crystal & case & functional & remark & result \\
\hline
amorphous InGaZnO4 of low density (4.75 g/cm³) & O atom (of a hydroxyl; neighbours Zn at 1.96 Å (which has 4 O), Zn at 2.02 Å (4 O), In at 2.52 Å (5 O); H at 0.963 Å; 0.96 Å from the defect) at interstitial H (charge +1; as a hydroxyl; nearest metals Zn at 2.6 Å, Zn at 2.6 Å and In at 3.1 Å), 1 eV broadening, energy scale calibrated to ZnO's measured peak & LAK with a full core hole on r2SCAN geometries & such values missed their lab check; a learned potential made the glass & oxygen K-edge XAS onset (0.25 Mb cross-section threshold) 533.24 eV; centre of gravity of the oxygen K-edge X-ray absorption spectrum over 528–548 eV 538.89 eV; O K-edge absorption peak energy (single peak) 535.6 eV \\
amorphous In$_{2}$O$_{3}$ & O atom (neighbours In at 2.03 Å (which has 5 O), In at 2.19 Å (6 O), In at 2.21 Å (6 O), In at 2.22 Å (5 O); 2.58 Å from the defect) at an O vacancy (charge +2; the missing O was bonded to 4 In; nearest metals In at 1.9 Å, In at 2.3 Å, In at 2.6 Å, In at 2.8 Å and In at 3.0 Å), 1 eV broadening, energy scale calibrated to ZnO's measured peak & r2SCAN with half a core hole & such values missed their lab check; a learned potential made the glass & oxygen K-edge XAS onset (0.25 Mb cross-section threshold) 531.99 eV; centre of gravity of the oxygen K-edge X-ray absorption spectrum over 528–548 eV 538.12 eV; E$_{peak}$ (O K-edge XAS, peak 1 of 3) 534.6 eV; O K-edge photoabsorption peak location (no. 2 of 3) 536.7 eV; O K-edge photoabsorption peak location (no. 3 of 3) 540.4 eV \\